Simulation summary

clean TiN(100), reaction [C4H10Si]H* + MoCl5 → [C4H10Si]MoCl4* + HCl at a full inhibitor layer of butylsilane (bound by SiH3(nBu) → SiC4H11* + ½ H2; 5.6 per nm²), less one molecule per cell,, at a gas pressure of 10 Pa, in a 1.78 nm² simulation cell by transition-state theory on rev-vdW-DF2//r2SCAN+rVV10 (remark: not checked against measurements; a lower path may exist; from a constrained structure, not a true saddle; other bonds change too; the adsorbed precursor is ionized, so this holds only at about one per cell; the true top may be higher; with estimated vibrations) → log10 of the net rate per site in s⁻¹ at 250 °C, ignoring competing reactions -23.7, log10 of the net rate per site in s⁻¹ at 400 °C, ignoring competing reactions -18.9, log10 of the net rate per site in s⁻¹ at 550 °C, ignoring competing reactions -15.9
bare Ru(0001) slab, reaction Ru(tmm)(CO)3 → Ru(tmm)(CO)2* + CO* (Ru(tmm)(CO)3 = tricarbonyl(trimethylenemethane)ruthenium) at a full inhibitor layer of phenol (bound by phenol → C6H5O* + ½ H2; 2.5 per nm²), less one molecule per cell,, at a gas pressure of 10 Pa, in a 1.57 nm² simulation cell by transition-state theory on rev-vdW-DF2//r2SCAN+rVV10 (remark: not checked against measurements; with estimated vibrations) → Arrhenius activation energy for reaction from the adsorbed state (250 °C) 0.30 eV, log10 of the first-order rate constant for reaction of the adsorbed species, in s⁻¹, at 250 °C 10.1, log kb (base 10, backward reaction, s⁻¹) at 250 °C 11.8, base-10 logarithm of the per-site forward rate in s⁻¹ at 250 °C, assuming no reverse reaction 4.2